{"formula": "La3MnSi2", "sg": "Pnma, #62", "xc": "r2SCAN", "partial DOS of La 5d states at E_F per eV and La atom": 0.59, "partial DOS of La 4f states at E_F per eV and La atom": 0.054, "partial DOS of Mn 3d states at E_F per eV and Mn atom": 0.55, "partial DOS of Si 3p states at E_F per eV and Si atom": 0.095}
{"formula": "AgLaSr2", "sg": "P4mm, #99", "xc": "r2SCAN", "partial DOS of Sr 4d states at E_F per eV and Sr atom": 0.59, "partial DOS of La 5d states at E_F per eV and La atom": 1.20, "partial DOS of La 4f states at E_F per eV and La atom": 0.094, "partial DOS of Ag 4d states at E_F per eV and Ag atom": 0.049}
{"formula": "Mg12Pd7Sr2", "sg": "P-6, #174", "xc": "r2SCAN", "partial DOS of Sr 4d states at E_F per eV and Sr atom": 0.51, "partial DOS of Pd 4d states at E_F per eV and Pd atom": 0.086}
{"formula": "CeCs3Pb2Se6", "sg": "C2/m, #12", "xc": "r2SCAN+rVV10", "partial DOS of Pb 6s states at E_F per eV and Pb atom": 0.53, "partial DOS of Pb 6p states at E_F per eV and Pb atom": 0.020, "partial DOS of Ce 5d states at E_F per eV and Ce atom": 0.19, "partial DOS of Ce 4f states at E_F per eV and Ce atom": 0.85, "partial DOS of Se 4p states at E_F per eV and Se atom": 0.72}
{"formula": "Fe2NiZr8", "sg": "C2/m, #12", "xc": "r2SCAN", "partial DOS of Zr 4d states at E_F per eV and Zr atom": 0.85, "partial DOS of Fe 3d states at E_F per eV and Fe atom": 0.55, "partial DOS of Ni 3d states at E_F per eV and Ni atom": 0.60}
{"formula": "Mg4PtZn3", "sg": "P4/mmm, #123", "xc": "r2SCAN", "partial DOS of Pt 5d states at E_F per eV and Pt atom": 0.22, "partial DOS of Zn 3d states at E_F per eV and Zn atom": 0.004}
{"formula": "Pt4SiSn3Sr2", "sg": "P-4m2, #115", "xc": "r2SCAN", "partial DOS of Sr 4d states at E_F per eV and Sr atom": 0.39, "partial DOS of Pt 5d states at E_F per eV and Pt atom": 0.27, "partial DOS of Sn 5s states at E_F per eV and Sn atom": 0.047, "partial DOS of Sn 5p states at E_F per eV and Sn atom": 0.44, "partial DOS of Si 3p states at E_F per eV and Si atom": 0.36}
{"formula": "La2MgPd3P4", "sg": "P-4m2", "xc": "r2SCAN", "partial DOS of La 5d states at E_F per eV and La atom": 0.23, "partial DOS of La 4f states at E_F per eV and La atom": 0.10, "partial DOS of Pd 4d states at E_F per eV and Pd atom": 0.29, "partial DOS of P 3p states at E_F per eV and P atom": 0.32}